Q: What does r2SCAN+rVV10 give for the band of the symmetric Ge-H stretch of GeH3 bonded to Ge (2 modes per cell) at the reacting site after the step Ge2H6(g) → GeH3* + GeH3* (at two bonded surface atoms (bare Ge and bare Ge)) on H-terminated Si(110) (apart from the reaction site) (1.3 nm² cell) (remark: the product may have lower forms)?
A: The harmonic frequency ω of the band's lowest-frequency mode is 2110 cm⁻¹, the maximum harmonic wavenumber among the band's modes is 2115 cm⁻¹, the vibrational wavenumber (harmonic, probing field normal to the surface) is 2115 cm⁻¹ and the harmonic wavenumber ν̃ probed by an in-plane electric field is 2110 cm⁻¹.

Q: What does r2SCAN+rVV10 give for the band of the C-H stretch of CH3 bonded to N (the higher in wavenumber of 2 such; 2 modes per cell) at the reacting site after the step SiMe3(NMe2) → SiMe3* + NMe2* on bare Mo(110) surface (1.1 nm² cell) (remark: such values missed their lab check in r2SCAN+rVV10; the product may have lower forms)?
A: The harmonic frequency ω of the band's lowest-frequency mode is 2962 cm⁻¹ and the maximum harmonic wavenumber among the band's modes is 2967 cm⁻¹.

Task: estimate the r2SCAN+rVV10 result for the band of the Si-O stretch of OH bonded to Si (mixed with the motion of the slab's own bonds; bend of OH bonded to Si; 5 modes per cell) at the reacting site before the step Ta-O-H* + HfCl4 → Ta-O-HfCl3* + HCl (earlier: TaCl5 binds at O-H and loses Cl as HCl, then H2O replaces the grafted group's Cl with OH, releasing HCl (four times)) on α-cristobalite SiO$_2$(101) surface with 4.9 single silanol groups per nm² (1.6 nm² cell) (remark: such values missed their lab check in r2SCAN+rVV10).
Answer: harmonic frequency ω of the band's lowest-frequency mode 894 cm⁻¹, maximum harmonic wavenumber among the band's modes 978 cm⁻¹, vibrational wavenumber (harmonic, probing field normal to the surface) 938 cm⁻¹ and harmonic wavenumber ν̃ probed by an in-plane electric field 950 cm⁻¹

Q: What does r2SCAN+rVV10 give for the band of the umbrella of CH3 bonded to Si (3 modes per cell) at the reacting site after the step SiMe3(NMe2) → SiMe3* + NMe2* on bare Cu(100) surface (1.0 nm² cell) (remark: such values missed their lab check in r2SCAN+rVV10; the product may have lower forms)?
A: The harmonic frequency ω of the band's lowest-frequency mode is 1233 cm⁻¹ and the maximum harmonic wavenumber among the band's modes is 1254 cm⁻¹.

Task: estimate the r2SCAN+rVV10 result for the band of the bend of CH bonded to two C and N (the higher in wavenumber of 2 such; 2 modes per cell) at the reacting site after the step SiH3(NiPr2) → SiH3* + NiPr2* on bare Ru(0001) (1.0 nm² cell) (remark: such values missed their lab check in r2SCAN+rVV10; the product may have lower forms).
Answer: harmonic frequency ω of the band's lowest-frequency mode 1331 cm⁻¹ and maximum harmonic wavenumber among the band's modes 1338 cm⁻¹

Task: estimate the r2SCAN+rVV10 result for the band of the rock of CH3 bonded to Pt (mixed with the bend of CH bonded to two C and Pt; 6 modes per cell) at the reacting site after the step Pt(MeCp)Me3 → C9H15Pt* + H* (Pt(MeCp)Me3 dissociates at a C-H bond of the ring's methyl) on Ir(111) covered by a quarter monolayer of fcc-hollow O in a (2×2) structure (1.0 nm² cell) (remark: such values missed their lab check in r2SCAN+rVV10; the product may have lower forms).
Answer: harmonic frequency ω of the band's lowest-frequency mode 828 cm⁻¹ and maximum harmonic wavenumber among the band's modes 882 cm⁻¹

Task: estimate the r2SCAN+rVV10 result for the band of the antisymmetric C-H stretch of CH3 bonded to C (2 modes per cell) at the reacting site after the step Ge-H* + Hf(NEtMe)4 → Ge-NEtMe* + HfH(NEtMe)3 on 2×1-reconstructed (100) face of germanium with one hydrogen atom chemisorbed on every dimer atom (1.3 nm² cell) (remark: the product may have lower forms).
Answer: harmonic frequency ω of the band's lowest-frequency mode 3097 cm⁻¹ and maximum harmonic wavenumber among the band's modes 3103 cm⁻¹

Task: estimate the r2SCAN+rVV10 result for the band of the rock of CH3 bonded to Si (mixed with the Si-O stretch of OH bonded to Si; the highest in wavenumber of 3 such; 3 modes per cell) at the reacting site after the step O-H* + SiMe3(NMe2) → O-SiMe3* + HNMe2 on 4H-SiC(0001) surface with each topmost Si atom terminated by one OH group (1.0 nm² cell) (remark: an idealized termination; the product may have lower forms).
Answer: harmonic frequency ω of the band's lowest-frequency mode 836 cm⁻¹, maximum harmonic wavenumber among the band's modes 875 cm⁻¹, vibrational wavenumber (harmonic, probing field normal to the surface) 869 cm⁻¹ and harmonic wavenumber ν̃ probed by an in-plane electric field 849 cm⁻¹

Q: What does r2SCAN+rVV10 give for the band of the bend of OH bonded to three Ti (4 modes per cell) at the reacting site after the step O-H* + MoO2Cl2 → O-MoO2Cl* + HCl on TiN(111) with a full layer of O on the sites of the next N layer and H on one O in three (0.9 nm² cell) (remark: such values missed their lab check in r2SCAN+rVV10; an idealized termination; the product may have lower forms)?
A: The harmonic frequency ω of the band's lowest-frequency mode is 755 cm⁻¹ and the maximum harmonic wavenumber among the band's modes is 803 cm⁻¹.